Calculated properties

[hybrid DFT (HSE06)] FrK2AgAu2P2 in C2/m: calculated electronic band gap = 1.53 eV
[DFT (r2SCAN)] CdWSe4 in P2/c, on the lattice of MgWSe4: calculated electronic band gap = 0.00 eV
[GW (G₀W₀@HSE06)] Al6MoO12 in R-3: calculated electronic band gap = 4.57 eV
[PBE0] Mg2Zn2Se3Te in C2: calculated electronic band gap = 3.41 eV
[HISS] VSe in P6_3/mmc, +2.4% biaxial strain in the (10-10) plane (remark: not the ground state): calculated electronic band gap = 2.55 eV
[hybrid DFT (HSE06)] B2 SrO: calculated electronic band gap = 4.28 eV; vs experiment: SrO (Fm-3m): band gap = 5.8 eV
[hybrid DFT (HSE06)] ScBi3Ru2O9 in C2/m, at 5 GPa: calculated electronic band gap = 0.00 eV
[HSE06+D3] C6H3I3 in P2_12_12_1: calculated electronic band gap = 4.13 eV
[DFT (r2SCAN)] ordered Cs0.5K0.5ZnSb0.75P0.25 in Cm, +0.8% uniaxial strain along [001]: calculated electronic band gap = 0.35 eV
[DFT (LDA)] LaYBi2 in P4/mmm: calculated electronic band gap = 0.00 eV
[hybrid DFT (HSE06)] Au3Sn4 in C2/m: calculated electronic band gap = 0.00 eV
[DFT (LDA)] thortveitite-type Sc2Si2O7: calculated electronic band gap = 4.24 eV
[vdW-DF] SnH8 in I-4m2, at 1 GPa: calculated electronic band gap = 5.59 eV
[DFT (LDA)] rhombohedral LaCrO3: calculated electronic band gap = 1.12 eV; vs experiment: LaCrO3 (orthorhombic, Pnma): optical gap = 3.4 eV (optical measurement)
[hybrid DFT (HSE06)] Cd2AuGaSe4 in I-42m, on the lattice of Mg2AuGaSe4: calculated electronic band gap = 0.93 eV
[r2SCAN+D3(BJ)] Pt5PdS12 in C2/m, +1.6% uniaxial strain along [100], other dimensions held: calculated electronic band gap = 0.79 eV